Computed values

* diamond cubic Si (Fd-3m), C on Si's site next to N on Si's site, charge 0, C3v symmetry: PBEsol at r2SCAN's lattice mean distance from N to 3 Si neighbours (for the defect's N, 64-site cell, one k-point) 1.840 Å, mean distance from C to 3 Si neighbours (for the defect's C, 64-site cell, one k-point) 1.885 Å